First-principles data

Q: What does PBEsol give for K<sub>2</sub>Sr<sub>2</sub>AsP (#115) (remark: doubtful)?
A: The hole mass (harmonic mean over directions) is 1.243 m_e.

Task: estimate the HSE06 result for Rh<sub>2</sub>PtCoAl<sub>4</sub> intermetallic (#166).
Answer: theoretical band gap 0.0 eV

Q: What does PET-OMat-S (machine-learned potential) give for ordered Hg<sub>0.5</sub>Zn<sub>0.5</sub>Se (#26) (remark: without LO-TO splitting)?
A: The highest zone-center phonon is 201 cm⁻¹.

Task: estimate the MACE-MPA-0 (machine-learned potential) result for TaRuAl intermetallic (#63).
Answer: lowest optical phonon at the zone centre (negative if imaginary) 86.06 cm⁻¹

Q: What does MACE-MPA-0+D3(BJ) (machine-learned potential) give for CdZn<sub>4</sub>S<sub>2</sub>Te<sub>3</sub> (#160) (+1.6% biaxial strain parallel to (10-10))?
A: The energy relative to the unstrained cell is 3.346 meV/atom and the mean in-plane stress, positive in tension is 1.287 GPa.

Task: estimate the HSE06 result for TiW2CN2 (P3m1).
Answer: shear modulus (Hill average) 253.7 GPa, Young's modulus (Hill average) 616.4 GPa, elastic constant C11 712.9 GPa, elastic constant C12 215.1 GPa, elastic constant C13 138.0 GPa and elastic constant C33 832.4 GPa

Q: What does PET-OMat-S (machine-learned potential) give for KNa<sub>2</sub>Bi intermetallic (#225)?
A: The shear modulus (Hill average) is 9.36 GPa, the Young's modulus (Hill average) is 23.40 GPa, the elastic constant C11 is 23.91 GPa, the elastic constant C12 is 11.47 GPa, the elastic constant C44 is 12.31 GPa and the Poisson's ratio (Hill average) is 0.250.

Task: estimate the r2SCAN result for Ga<sub>5</sub>Al<sub>2</sub>SbAs<sub>6</sub> (#160) (ε_[11-20] = +2%, uniaxial).
Answer: volume 24 Å³ per atom

Task: estimate the OFR2 result for W<sub>2</sub>Si<sub>3</sub>C<sub>5</sub> (#156).
Answer: density of states within about 0.2 eV of the Fermi level 0.359 states/eV per atom

Q: What does r2SCAN give for trinickel carbide (#167) ((10-10)-plane biaxial strain: +2%, cell clamped out of plane)?
A: The lowest optical phonon at the zone centre (negative if imaginary) is 122.2 cm⁻¹.

Task: estimate the PBEsol result for NbCoCuAl intermetallic (#216).
Answer: volume 13 Å³ per atom

Task: estimate the SevenNet-l3i5+D3(BJ) (machine-learned potential) result for wolframite-type scandium orthotantalate (#13).
Answer: volume 12 Å³ per atom

Task: estimate the HSE06 result for Ag8CuNi (Cmmm) (-1.5% biaxial strain in the (001) plane).
Answer: volume 16 Å³ per atom

Q: What does rVV10 give for Sn<sub>2</sub>SiS<sub>2</sub>Se<sub>4</sub> (#156) (constrained to the Sn<sub>2</sub>GeS<sub>2</sub>Se<sub>4</sub> lattice)?
A: The theoretical band gap is 0.2 eV.

Task: estimate the SevenNet-0 (machine-learned potential) result for In<sub>2</sub>Ga<sub>2</sub>AsP<sub>3</sub> (#160) (external pressure of 2 GPa).
Answer: volume 24 Å³ per atom

Task: estimate the PET-OMAD-S (machine-learned potential) result for silver indium aluminum selenide (AgIn<sub>4</sub>AlSe<sub>8</sub>) (#111).
Answer: elastic constant C44 18.23 GPa, Poisson's ratio (Hill average) 0.272, longitudinal speed of sound in a polycrystal 2.999 km/s, transverse speed of sound in a polycrystal 1.679 km/s and elastic Debye temperature 184.7 K